First-principles data

Formula	Case	Method	Remark	E_ads − E_ads(clean surface), positive if weaker [eV]
Ir(CH₂CHCH₂)₃ adsorbed on Ir(111) with a precoverage of 5.0 CH₃C nm⁻²	supercell area of 1.61 nm²	rev-vdW-DF2	this method missed its lab check on clean surfaces; it binds differently on the clean surface	0.73
CH₃CH(CH₃)OH adsorbed on Ru(0001) precovered with hexafluoroacetylacetonate at 1.3 per nm²	1.59 nm² cell, hfac: hexafluoroacetylacetonate	optB88-vdW//rev-vdW-DF2	the same calculation in rev-vdW-DF2 missed its lab check on clean surfaces; the clean surface's cell may differ in width	-0.61
N₂H₄ on Rh(111) + 2.5 Me-amd/nm² precoverage	1.57 nm² cell, Me-amd: N,N'-dimethylacetamidinate	RPBE//rev-vdW-DF2	the same calculation in rev-vdW-DF2 missed its lab check on clean surfaces; the clean surface's cell may differ in width	0.45
SiH₃SiH₂ adsorbed on I-precovered Mo(321) with 6.3 I atoms per nm²	supercell area of 1.11 nm²	optB88-vdW//rev-vdW-DF2	the same calculation in rev-vdW-DF2 missed its lab check on clean surfaces; the layer rearranges into a higher form than its reference, and a lower one may exist; an adsorbate has partly split; an adsorbed state may be short-lived	1.67
SiCl₄ coadsorbed with a pre-existing acetylacetonate adlayer (2.6 acac per nm²) on a Co/Si-terminated CoSi(100) slab	1.56 nm² cell, acac: acetylacetonate	rev-vdW-DF2	this method missed its lab check on clean surfaces; the clean surface's cell may differ in width; it binds differently on the clean surface	0.20
AlI₃ adsorbate on the Al₃Sc(111) slab with mixed Al–Sc termination and a pre-existing Br adlayer of 7.7 atoms/nm²	supercell area of 1.16 nm²	rev-vdW-DF2	this method missed its lab check on clean surfaces; it binds differently on the clean surface	1.84
Ru(acac)2(CO)2 adsorbed on Al-terminated RuAl(100) precovered with 22.3 Ru per nm²	1.61 nm² cell, acac: acetylacetonate	optB88-vdW//rev-vdW-DF2	the same calculation in rev-vdW-DF2 missed its lab check on clean surfaces; the program warned about an electronic state; the search may have missed a lower arrangement of the layer; it binds differently on the clean surface	-0.30
SiH₃SiH₂SiH₂ on Ni/Si-terminated NiSi(111) with 1.9 dmap nm⁻² preadsorbed	1.54 nm² cell, dmap: 1-dimethylamino-2-propoxide	optB88-vdW//rev-vdW-DF2	the same calculation in rev-vdW-DF2 missed its lab check on clean surfaces; the layer has a lower arrangement that the search missed; the clean surface's cell may differ in width	-0.24
SiH₃ adsorbate on the Si-terminated (111) surface of CoSi₂ precovered with 3.4 C₂H₅C₅H₄ per nm²	supercell area of 1.49 nm²	optB88-vdW//rev-vdW-DF2	the same calculation in rev-vdW-DF2 missed its lab check on clean surfaces; the surface itself rearranges; the layer has a lower arrangement that the search missed; the clean surface's cell may differ in width	-0.10
SiHI₂ adsorbed on the C₆H₆-precovered, Si-terminated C54-TiSi₂(111) surface (1.7 C₆H₆/nm²)	supercell area of 1.82 nm²	RPBE//rev-vdW-DF2	the same calculation in rev-vdW-DF2 missed its lab check on clean surfaces; the clean surface's cell may differ in width	0.02